A neutral P-on-Mg antisite in MgIrP (Pnma) (24-atom cell, from the pure elements) was studied in HSE06 (remark: doubtful: it includes the strain energy of another functional's geometry), where its ΔEf equals 2.48 eV.

A neutral silicon antisite on the germanium site (site 1 of 2) in GeSi3C3Sn (P3m1) (48-atom cell, from the pure elements) was studied in PBEsol, where its ΔEf equals -0.27 eV.

A neutral silver vacancy in AgAu3 (Cmmm) (32-atom cell, Au-rich) was studied in r2SCAN, where its ΔEf equals 0.45 eV.

Within PBEsol, a neutral ruthenium antisite on the silicon site in Ru2Si (C2/m) (36-atom cell, Si-rich) is found to have a ΔEf of 3.69 eV.